Sm2ZrCo2Si3 [Cmcm, no. 63]; DFT-PBEsol; heat of formation: -0.75 eV per atom
Fe2TcO5 [C2/c, no. 15]; r²SCAN+U; bulk modulus B: 206 GPa
BaVC [P4mm, no. 99]; DFT-r2SCAN; heat of formation: -0.34 eV per atom
FeAl2Ge [P42/mnm, no. 136], double counting: fixed, kelvin: 600; PBEsol+DMFT at 600 K with a fixed double counting; share of the density of states projected onto magnetic ions at the poorer gap edge in dynamical mean-field theory (0 if there is no gap or a wide band sets it): 0.00 %
(3-1-21) Ta6Ni7Sn7 surface [R3, no. 146], no spin; DFT-r2SCAN; surface energy σ: 1.98 J/m^2
V4BeB4 [I4/mmm, no. 139]; DFT-r2SCAN; magnetic moment: 0.00 μ_B/atom
CaAuAs [P63/mmc]; r²SCAN+rVV10; heat of formation: -0.98 eV per atom
Hf2MnCo [Fm-3m, no. 225], double counting: fixed, bands: pbesol, kelvin: 600; PBEsol+DMFT at 600 K with a fixed double counting; share of the density of states projected onto magnetic ions at the poorer gap edge in dynamical mean-field theory (0 if there is no gap or a wide band sets it): 0.00 %
ErZrSbO5 [C2/m, no. 12]; r²SCAN+rVV10; mean atomic volume: 13.4 Å3/atom
Ag3RhHfO5 [C2/m], no spin; DFT-r2SCAN; heat of formation: -1.41 eV per atom
MoNiP [P4/nmm, no. 129]; DFT-r2SCAN; volumetric mass density: 8.36 g/cm³; cohesion energy: 5.05 eV per atom; electronic DOS g(E_F): 0.611 per eV per atom [lab value: MoNiP (ordered Fe2P (C22) type, P-62m): density = 8.26 g/cm³ (measured density)]
Nd3Lu3CrSbTe [P-6, no. 174]; DFT-PBEsol; heat of formation: -0.55 eV per atom